LaNbPO (P4/nmm), substitutional N on the O site (NO), substituted fraction x = 1/8 by r2SCAN meta-GGA → unit cell dimension a 4.076 Å, lattice parameter c 9.278 Å, mean dopant-site bond length (CN = 4) 2.335 Å, relative change in mean atomic volume 1.595 %
Cd6TeSe5 (P1) by MACE-MPA-0 (machine-learned potential) → average volume per atom 27.5 Å³/atom
(11-20) NiAs-type PdTe surface, 10.4-Å-thick slab by HSE12s → density of electronic states g(E) within roughly 0.2 eV on either side of the Fermi level 0.441 states/eV per atom
(010) La3In2 surface (Immm), 7.4-Å-thick slab by HSE06 hybrid DFT → calculated band-gap energy 0.00 eV
Cu8In6Sn6Bi3Sb (Pm) by r2SCAN meta-GGA → average volume per atom 22.5 Å³/atom
Sc2ZnGa (P4/mmm), substitutional Sn on the Ga site (SnGa), substituted fraction x = 1/8 by PET-OMat-S (machine-learned potential) → substitutional energy 0.12 eV
WMoS3Se (P2/m) by r²SCAN+D3(BJ) → average volume per atom 18.6 Å³/atom
InAl5As6 (C2), (100) surface, 12.2 Å film by EV93 → electron affinity 3.75 eV
Y3AgZn2 (P4/mmm), (101) surface, 10.1 Å film by PET-OMat-S (machine-learned potential) → surface formation energy 1.10 J m⁻²
(110) Fe8Ga surface (I4/mmm), 6.0-Å-thick slab by BEEF-vdW → WF 4.87 eV
Sn4Se3SC4N4F4 (Pm) by PET-MAD-S 1.6 (machine-learned potential) (remark: doubtful: it includes the strain energy of another functional's geometry) → mixing enthalpy with respect to Pnma SnSCNF and Pnma SnSeCNF 0.197 meV per atom
YPd6Ga4 (P-6m2), substitutional Zn on the Ga site (ZnGa) (9-fold site), substituted fraction x = 1/12 by HISS → density of electronic states g(E) within roughly 0.4 eV on either side of the Fermi level 0.317 states/eV per atom